Calculated properties

Within r2SCAN+rVV10, C14H16F5N3O [P-1] is found to have a C 2p orbital occupancy per atom of 2.5, an occupied C 2p band center relative to the valence band maximum of -5.72 eV, a H 1s orbital occupancy per atom of 0.6, an occupied H 1s band center relative to the valence band maximum of -5.26 eV, an O 2p orbital occupancy per atom of 4.3 and an occupied O 2p band center relative to the valence band maximum of -4.52 eV.
Ag4ZnGa3 [Immm] was studied in DFT (r2SCAN), where its Ga 4p orbital occupancy per atom equals 2.4 and its occupied Ga 4p band centre relative to E_F equals -3.93 eV.